Computed values

Crystal & System & Theory & Remark & Spin-up minus spin-down s-electron count in the atomic PAW sphere [electrons] & n$_{p}$↑ − n$_{p}$↓ within the atomic PAW sphere [electrons] & d-projected spin population within the atomic PAW sphere [electrons] \\
\hline
amorphous-phase InGaZnO$_{4}$ & In atom (neighbours O at 2.08, 2.09, 2.18, 2.21 and 2.23 Å; nearest metal Ga at 3.08 Å; 4.6 Å from the defect) at an O vacancy (charge +1; the missing O was bonded to 1 In, 1 Ga and 1 Zn; nearest metals Ga at 1.7 Å, Zn at 2.1 Å, In at 2.4 Å, Zn at 3.0 Å and Ga at 3.5 Å) & LAK on r²SCAN geometries & a learned potential made the glass; this form is never the stable one in HSE06 & 0.001 & 0.001 & 0.001 \\